DFT results

r2SCAN gives Os (osmium) (No. 194) (fully relaxed (0001)[2-1-10] shear deformation) a strain normal to the plane (at 1.4% shear strain) of 0.0 %, a strain normal to the plane (at 3.5% shear strain) of 0.1 % and a strain normal to the plane (at 7% shear strain) of 0.4 %.
RPBE gives C diffusion in bulk fcc Ir (remark: the same calculation in r2SCAN missed its lab check) an energy of the substitutional C above the most stable state of C there of 0.58 eV and an energy of the interstitial C above the most stable state of C there of 0.00 eV.
rev-vdW-DF2 gives Si2Cl6/Si-terminated Mo3Si(110) with an I precoverage of 5.2 nm⁻² (in-plane cell area 1.35 nm²) (remark: this method missed its lab check on clean surfaces; it binds differently on the clean surface) a change in adsorption energy from the clean surface (positive if weaker) of 0.05 eV.
optB88-vdW//rev-vdW-DF2 predicts that SiHI2 adsorbed on the I-precovered (5.6 nm⁻²), Si-terminated (112) surface of tetragonal MoSi2 (in-plane cell area 1.24 nm²) (remark: the same calculation in rev-vdW-DF2 missed its lab check on clean surfaces; the surface itself rearranges; the layer rearranges into a higher form than its reference, and a lower one may exist; the search may have missed a lower arrangement of the layer) has a formation energy (against HI(g), SiH4(g) and H2(g)) of -1.52 eV.